Computed values

FeSCl$_7$ [P2$_1$/c, no. 14] was studied in r²SCAN+U+rVV10, where its principal EFG component V$_{zz}$ at the Fe site equals 0.44 ×10²¹ V/m², its quadrupole asymmetry parameter for iron equals 0.78, its principal EFG component V$_{zz}$ at the S site equals -15.4 ×10²¹ V/m², its quadrupole asymmetry parameter for sulfur equals 0.05, its modulus of the sulfur nuclear quadrupole coupling e²Qq/h equals 25.9 MHz and its highest zero-field quadrupole resonance frequency of the S nuclei equals 13.0 MHz.

Ir$_6$Ga$_3$Sn$_2$B$_2$ [P$\bar{6}$2m, no. 189] was studied in r2SCAN meta-GGA, where its principal EFG component V$_{zz}$ at the Ga site equals -8.61 ×10²¹ V/m², its quadrupole asymmetry parameter for gallium equals 0.64, its modulus of the gallium nuclear quadrupole coupling e²Qq/h equals 35.6 MHz, its highest zero-field quadrupole resonance frequency of the Ga nuclei equals 19.0 MHz, its principal EFG component V$_{zz}$ at the Sn site equals 9.95 ×10²¹ V/m² and its quadrupole asymmetry parameter for tin equals 0.00.

Within r²SCAN+rVV10, Cs$_3$VO$_3$Se [P2$_1$/m, no. 11] is found to have a principal EFG component V$_{zz}$ at the V site of 5.95 ×10²¹ V/m², a quadrupole asymmetry parameter for vanadium of 0.05, a modulus of the vanadium nuclear quadrupole coupling e²Qq/h of 7.48 MHz, a highest zero-field quadrupole resonance frequency of the V nuclei of 1.60 MHz, a principal EFG component V$_{zz}$ at the Se site of 10.5 ×10²¹ V/m² and a quadrupole asymmetry parameter for selenium of 0.06.

Within r²SCAN+rVV10, As2TeSe2 [R-3m] is found to have a principal EFG component V$_{zz}$ at the Se site of -7.87 ×10²¹ V/m² and a quadrupole asymmetry parameter for selenium of 0.00.

Within r²SCAN+U, K4InPu3O12 [P-1] is found to have a principal EFG component V$_{zz}$ at the In site of -12.0 ×10²¹ V/m², a quadrupole asymmetry parameter for indium of 0.13, a modulus of the indium nuclear quadrupole coupling e²Qq/h of 224 MHz and a highest zero-field quadrupole resonance frequency of the In nuclei of 37.3 MHz.

Ba$_8$SbAs$_3$Br$_4$ [R$\bar{3}$m, no. 166] was studied in r²SCAN+rVV10, where its principal EFG component V$_{zz}$ at the Sb site equals 5.20 ×10²¹ V/m², its quadrupole asymmetry parameter for antimony equals 0.00, its modulus of the antimony nuclear quadrupole coupling e²Qq/h equals 68.3 MHz, its highest zero-field quadrupole resonance frequency of the Sb nuclei equals 20.5 MHz, its principal EFG component V$_{zz}$ at the As site equals 3.27 ×10²¹ V/m² and its quadrupole asymmetry parameter for arsenic equals 0.31.

AgInGa [Pmmm, no. 47] was studied in r2SCAN meta-GGA, where its principal EFG component V$_{zz}$ at the Ag site equals 1.12 ×10²¹ V/m², its quadrupole asymmetry parameter for silver equals 0.45, its principal EFG component V$_{zz}$ at the In site equals -4.18 ×10²¹ V/m², its quadrupole asymmetry parameter for indium equals 0.76, its modulus of the indium nuclear quadrupole coupling e²Qq/h equals 78.1 MHz and its highest zero-field quadrupole resonance frequency of the In nuclei equals 12.4 MHz.

TmPt$_2$Sn [P6$_3$/mmc, no. 194] was studied in r2SCAN meta-GGA, where its principal EFG component V$_{zz}$ at the Sn site equals 19.7 ×10²¹ V/m² and its quadrupole asymmetry parameter for tin equals 0.00.